Calculated properties

At the revPBE level, the (11-20) surface plane of MgCdZn2S4 (P3m1) (9.8-Å-thick slab) shows an electron affinity of 3.5 eV.
According to DFT (PBEsol), the (010) surface plane of ordered InSb0.5As0.5 (Cm) (13.4-Å-thick slab) has a mean nearest-neighbour distance of 2.675 Å, a separation of the film's two opposite outermost atomic planes of 12.04 Å and a closest atom–atom distance of 2.615 Å.
At the optB88-vdW level, a neutral arsenic interstitial in In3As2Sb (I-4m2) (30 atoms/cell) shows a computed occupied-unoccupied gap of 0.000 eV.
At the revPBE level, a mercury atom occupying an indium lattice site in InGa3Al2N6 (P-4m2) (1/4 substitution) (remark: doubtful: it includes the strain energy of another functional's geometry) shows a substitution energy of 1.9 eV.
At the DFT (PBEsol) level, AuCuIn2O4 (C2/m) shows a unit-cell parameter a of 12.08 Å, a unit-cell edge length b of 3.303 Å, a c-axis length of 5.691 Å, a ρ_calc of 8.201 g/cm³, a mean nearest-neighbour distance of 1.991 Å and an angle between the a and c axes of the conventional cell of 98.76 degrees.
According to PBEsol+SOC, a nitrogen atom occupying a carbon lattice site in Zr3C2 (R-3c) (N doping level: 25%) has a mean density of states in a window of roughly ±0.4 eV centred on EF of 0.635 states/eV per atom.
At the DFT-LDA level, the (10-10) surface plane of Hg3Zn2CdS3Se3 (P31m) (6.2-Å-thick slab) shows an electron affinity of 4.0 eV.
According to DFT (PBEsol), the (110) surface of NbTaMo2 (Fm-3m) (4.5 Å film) has a mean density of states in a window of roughly ±0.2 eV centred on EF of 1.403 states/eV per atom.
According to DFT (PBE), the (11-20) surface plane of RuPdSi4 (R-3m) (6.0-Å-thick slab) (remark: doubtful: the cells may differ in a second way, such as a distortion that only some of them made, so their differences needn't come from the stated change) has an electron work function of 4.8 eV.
At the DFT (PBE) level, the (11-20) surface plane of MgHgSeTe (R3m) (6.7-Å-thick slab) (remark: doubtful: it includes the strain energy of another functional's geometry) shows a surface energy of 0.3 J m⁻².
At the DFT (PBEsol) level, a carbon atom occupying a nitrogen lattice site (next to 3 In and 3 Sc) in Sc2In2GaN5 (R3m) (1/20 substitution) shows a unit-cell parameter a of 3.191 Å, a c-axis length of 38.85 Å, a mean dopant-site bond length (CN = 6) of 2.262 Å and an atomic volume change ΔΩ/Ω0 of 0.572 %.
According to DFT (PBEsol), the (001) surface plane of orthorhombic lanthanum titanium trioxide (Pnma) (8.3-Å-thick slab) has a mean nearest-neighbour distance of 2.029 Å, a separation of the film's two opposite outermost atomic planes of 7.325 Å and a closest atom–atom distance of 1.840 Å.